Q: What does r²SCAN+rVV10 give for KSbS₂ (C2/c, No. 15)?
A: The V_zz at the K nucleus is 1.35 ×10²¹ V/m², the EFG asymmetry parameter η at the K site is 0.59, the magnitude of e²qQ/h at the K site is 1.96 MHz, the maximum potassium nuclear quadrupole resonance (NQR) frequency is 1.04 MHz, the V_zz at the Sb nucleus is -25.6 ×10²¹ V/m² and the EFG asymmetry parameter η at the Sb site is 0.73.

Task: estimate the DFT (r2SCAN) result for BaH2 (Pnma).
Answer: V_zz at the Ba nucleus 5.40 ×10²¹ V/m², EFG asymmetry parameter η at the Ba site 0.83, magnitude of e²qQ/h at the Ba site 30.8 MHz and maximum barium nuclear quadrupole resonance (NQR) frequency 17.1 MHz

Q: What does DFT (r2SCAN) give for WCaBa₂O₆ (R3̄, No. 148)?
A: The V_zz at the Ba nucleus is 1.64 ×10²¹ V/m², the EFG asymmetry parameter η at the Ba site is 0.00, the magnitude of e²qQ/h at the Ba site is 9.38 MHz, the maximum barium nuclear quadrupole resonance (NQR) frequency is 4.69 MHz, the V_zz at the Ca nucleus is 0.31 ×10²¹ V/m² and the EFG asymmetry parameter η at the Ca site is 0.00.

Q: What does DFT (r2SCAN) give for AuYbSb (P6₃mc, No. 186)?
A: The V_zz at the Sb nucleus is -1.39 ×10²¹ V/m², the EFG asymmetry parameter η at the Sb site is 0.00, the magnitude of e²qQ/h at the Sb site is 18.3 MHz and the maximum antimony nuclear quadrupole resonance (NQR) frequency is 5.48 MHz.